Calculated properties

Within rev-vdW-DF2, the elementary step SiH2I2* → SiHI2* + H* on the Si-precovered (15.8 per nm²) Si-terminated PtSi(011) surface, axes b < a < c (slab area 1.58 × 10⁻¹⁴ cm² per cell) (remark: the search may have missed a lower arrangement of the layer) is found to have a d(Si–H) at the transition state for the bond being cleaved of 1.68 Å, a magnitude of the TS imaginary frequency with the slab atoms held fixed of 190 cm-1, a net Bader charge on the adsorbate in the activated complex of -0.34 e and a ZPVE correction to the forward barrier height of -0.10 eV. Within rev-vdW-DF2, the reaction Si3H8* → SiH3SiH2SiH2* + H* on Ni-terminated δ-Ni2Si(100) (axes b < a < c) precovered with 2.9 PF3 per nm² (1.05 nm² cell) (remark: the layer rearranges into a higher form than its reference, and a lower one may exist) is found to have a d(Si–H) at the transition state for the bond being cleaved of 2.17 Å, a magnitude of the TS imaginary frequency with the slab atoms held fixed of 302 cm-1, a net Bader charge on the adsorbate in the activated complex of 0.27 e and a ZPVE correction to the forward barrier height of -0.04 eV. Within rev-vdW-DF2, the surface reaction SiH2I2* → SiHI2* + H* on silicon-terminated Mo3Si(110) precovered with 3.7 PF3/nm² (slab area 1.35 × 10⁻¹⁴ cm² per cell) (remark: the layer rearranges into a higher form than its reference, and a lower one may exist; the saddle is mainly another motion than the bond's breaking) is found to have a d(Si–H) at the transition state for the bond being cleaved of 1.69 Å, a magnitude of the TS imaginary frequency with the slab atoms held fixed of 21 cm-1, a net Bader charge on the adsorbate in the activated complex of -0.31 e and a ZPVE correction to the forward barrier height of -0.01 eV. the reaction SiH4* + F* → SiH3* + HF* on Si-terminated tetragonal WSi2(112) precovered with 16.9 F per nm² (1.24 nm² cell) was studied in rev-vdW-DF2 (remark: the layer has a lower arrangement that the search missed; the surface itself rearranges; the layer rearranges into a higher form than its reference, and a lower one may exist; may include a further rebuilding of the surface), where its d(Si–H) at the transition state for the bond being cleaved equals 1.95 Å, its hydrogen-fluorine distance in the activated complex (bond being formed) equals 1.19 Å, its magnitude of the TS imaginary frequency with the slab atoms held fixed equals 946 cm-1, its net Bader charge on the adsorbate in the activated complex equals -0.20 e and its ZPVE correction to the forward barrier height equals -0.08 eV. the reaction SiH2I2* → SiHI2* + H* on Co/Si-terminated CoSi(100) precovered with 3.4 CH2CHCH2 per nm² (1.17 nm² cell) was studied in rev-vdW-DF2 (remark: the layer rearranges into a higher form than its reference, and a lower one may exist), where its d(Si–H) at the transition state for the bond being cleaved equals 2.17 Å, its magnitude of the TS imaginary frequency with the slab atoms held fixed equals 379 cm-1, its net Bader charge on the adsorbate in the activated complex equals -0.22 e and its ZPVE correction to the forward barrier height equals -0.04 eV. SiH2Cl2* dissociation to SiHCl2* and H* on CH3CH(CH3)O-precovered (4.4 nm⁻²), Si-terminated C54-TiSi2(111) (slab area 1.36 × 10⁻¹⁴ cm² per cell) was studied in rev-vdW-DF2 (remark: the layer has a lower arrangement that the search missed; the surface itself rearranges; counts from the reactant's rearranged layer; the top may be too high, as its layer is in a higher form than the reactant's; the search may have missed a lower arrangement of the layer; getting through the layer probably has a higher barrier), where its d(Si–H) at the transition state for the bond being cleaved equals 1.91 Å, its magnitude of the TS imaginary frequency with the slab atoms held fixed equals 272 cm-1, its net Bader charge on the adsorbate in the activated complex equals -0.91 e and its ZPVE correction to the forward barrier height equals -0.10 eV. Within rev-vdW-DF2, SiH2I2(ads) → SiHI2(ads) + H(ads) over I-precovered (5.1 per nm²) Ru/Si-terminated RuSi(110) of the CsCl type (slab area 0.97 × 10⁻¹⁴ cm² per cell) is found to have a d(Si–H) at the transition state for the bond being cleaved of 3.43 Å, a magnitude of the TS imaginary frequency with the slab atoms held fixed of 459 cm-1, a net Bader charge on the adsorbate in the activated complex of -0.39 e and a ZPVE correction to the forward barrier height of -0.08 eV. Si3H8(a) → SiH3SiH2SiH2(a) + H(a) on Ti5Si3(0001)-Si/Ti was studied in rev-vdW-DF2 (remark: the program warned about an electronic state; it probably has a faster way to split), where its d(Si–H) at the transition state for the bond being cleaved equals 2.59 Å, its magnitude of the TS imaginary frequency with the slab atoms held fixed equals 400 cm-1, its net Bader charge on the adsorbate in the activated complex equals -1.16 e and its ZPVE correction to the forward barrier height equals -0.07 eV. Within rev-vdW-DF2, the dissociation of adsorbed SiH2Cl2 into adsorbed SiHCl2 and adsorbed H on the Si-terminated (111) surface of CoSi2 precovered with 3.4 ethylcyclopentadienyl (EtCp) per nm² (slab area 1.49 × 10⁻¹⁴ cm² per cell) (remark: the layer has a lower arrangement that the search missed; the barrier may be too high, as the path starts above the reactants' lowest state; DFT didn't follow the whole path) is found to have a d(Si–H) at the transition state for the bond being cleaved of 1.55 Å, a magnitude of the TS imaginary frequency with the slab atoms held fixed of 21 cm-1, a net Bader charge on the adsorbate in the activated complex of -0.10 e and a ZPVE correction to the forward barrier height of -0.04 eV. Within rev-vdW-DF2, hydrogen loss from adsorbed SiHCl2 (SiHCl2* → SiCl2* + H*) on the Ni/Si-terminated NiSi(010) slab with bulk axes b < a < c is found to have a d(Si–H) at the transition state for the bond being cleaved of 2.17 Å, a magnitude of the TS imaginary frequency with the slab atoms held fixed of 292 cm-1, a net Bader charge on the adsorbate in the activated complex of -0.78 e and a ZPVE correction to the forward barrier height of -0.06 eV. Within rev-vdW-DF2, the reaction SiHCl3* → SiCl3* + H* on Cu(111) is found to have a d(Si–H) at the transition state for the bond being cleaved of 1.63 Å, a magnitude of the TS imaginary frequency with the slab atoms held fixed of 130 cm-1, a net Bader charge on the adsorbate in the activated complex of -0.13 e and a ZPVE correction to the forward barrier height of -0.07 eV.